According to r2SCAN, Ca$_{5}$Pd$_{2}$Sn (I4/mcm, No. 140) has a nearest neighbours (Pd–Pd) of 2.75 Å, a nearest neighbours (Ca–Pd) of 3.03 Å and a nearest neighbours (Ca–Sn) of 3.35 Å. At the r2SCAN level, GdCu$_{2}$Ge$_{2}$ (I4/mmm, No. 139) shows a nearest neighbours (Cu–Ge) of 2.42 Å and a nearest neighbours (Gd–Ge) of 3.13 Å. At the r2SCAN level, Mg$_{2}$TaPt$_{3}$ (P4/mmm, No. 123) shows a nearest neighbours (Mg–Pt) of 2.72 Å and a nearest neighbours (Ta–Pt) of 2.80 Å. At the r2SCAN+U level, FeHf(SO4)3 (Cc) shows a nearest neighbours (S–O) of 1.44 Å, a nearest neighbours (Hf–O) of 2.04 Å and a nearest neighbours (Fe–O) of 2.09 Å. According to r2SCAN, CsLiEu$_{2}$O$_{4}$ (Cmcm, No. 63) has a nearest neighbours (Li–O) of 1.97 Å, a nearest neighbours (Eu–O) of 2.29 Å and a nearest neighbours (Cs–O) of 3.08 Å. According to r2SCAN, La$_{4}$CuGe$_{8}$ (Pmm2, No. 25) has a nearest neighbours (Cu–Ge) of 2.43 Å, a nearest neighbours (Ge–Ge) of 2.51 Å and a nearest neighbours (La–Ge) of 3.13 Å. At the r2SCAN level, MoIn$_{4}$ (Im$\bar{3}$m, No. 229) shows a nearest neighbours (Mo–In) of 2.75 Å. According to r2SCAN+rVV10, SrCaCuSe$_{3}$ (Cmcm, No. 63) has a nearest neighbours (Cu–Se) of 2.43 Å, a nearest neighbours (Ca–Se) of 2.87 Å and a nearest neighbours (Sr–Se) of 3.13 Å. According to r2SCAN, Fe$_{3}$Rh$_{4}$ (I4/mmm, No. 139) has a nearest neighbours (Fe–Rh) of 2.53 Å. According to r2SCAN, YVIr$_{2}$Sb$_{2}$ (Pmn2$_{1}$, No. 31) has a nearest neighbours (V–Ir) of 2.37 Å, a nearest neighbours (Ir–Sb) of 2.60 Å and a nearest neighbours (Y–Ir) of 2.83 Å. At the r2SCAN level, Rh3Ir2Pt (P4/mmm) shows a nearest neighbours (Rh–Ir) of 2.66 Å, a nearest neighbours (Pt–Pt) of 2.71 Å and a nearest neighbours (Rh–Rh) of 2.71 Å. According to r2SCAN, Co$_{2}$NiCu (P4mm, No. 99) has a nearest neighbours (Co–Ni) of 2.45 Å, a nearest neighbours (Co–Co) of 2.46 Å and a nearest neighbours (Cu–Cu) of 2.49 Å. According to r2SCAN, Au$_{3}$P$_{11}$ (Cm, No. 8) has a nearest neighbours (P–P) of 2.19 Å and a nearest neighbours (Au–P) of 2.36 Å. According to r2SCAN+U, K2Co3(SO4)3(OH)2·2H2O (Cmc21) has a nearest neighbours (H–O) of 0.96 Å, a nearest neighbours (S–O) of 1.47 Å, a nearest neighbours (Co–O) of 2.05 Å and a nearest neighbours (K–O) of 2.85 Å. According to r2SCAN+rVV10, Sr$_{3}$InO (C2/m, No. 12) has a nearest neighbours (Sr–O) of 2.42 Å, a nearest neighbours (In–In) of 3.09 Å and a nearest neighbours (Sr–In) of 3.47 Å. At the r2SCAN level, MgPtZn (Amm2, No. 38) shows a nearest neighbours (Pt–Zn) of 2.66 Å, a nearest neighbours (Mg–Zn) of 2.70 Å and a nearest neighbours (Mg–Pt) of 2.71 Å. At the r2SCAN level, Mg2Au6Sn (C2/m) shows a nearest neighbours (Mg–Au) of 2.79 Å and a nearest neighbours (Au–Sn) of 2.87 Å. At the r2SCAN level, Sc$_{2}$Fe$_{2}$In (C2/m, No. 12) shows a nearest neighbours (Fe–Fe) of 2.36 Å, a nearest neighbours (Sc–Fe) of 2.70 Å and a nearest neighbours (Fe–In) of 2.92 Å. According to r2SCAN, MnTiN2 (I41/amd) has a nearest neighbours (Mn–N) of 2.09 Å and a nearest neighbours (Ti–N) of 2.09 Å. According to r2SCAN, In$_{12}$Ga$_{6}$Bi (P$\bar{1}$, No. 2) has a nearest neighbours (Ga–Ga) of 2.57 Å, a nearest neighbours (In–Ga) of 2.79 Å and a nearest neighbours (In–Bi) of 3.14 Å. At the r2SCAN+U level, Na$_{3}$Ni$_{2}$HfO$_{6}$ (C2/m, No. 12) shows a nearest neighbours (Ni–O) of 2.03 Å, a nearest neighbours (Hf–O) of 2.08 Å and a nearest neighbours (Na–O) of 2.31 Å. According to r2SCAN, RaAg6Se4 (I4/mmm) has a nearest neighbours (Ag–Se) of 2.76 Å and a nearest neighbours (Ra–Se) of 3.54 Å. At the r2SCAN level, CaSc$_{2}$ (P4/nmm, No. 129) shows a nearest neighbours (Sc–Sc) of 3.13 Å and a nearest neighbours (Ca–Sc) of 3.62 Å. According to r2SCAN, BaCaPd$_{2}$P$_{2}$ (P$\bar{3}$m1, No. 164) has a nearest neighbours (Pd–P) of 2.39 Å, a nearest neighbours (Ca–Pd) of 3.13 Å and a nearest neighbours (Ba–P) of 3.39 Å.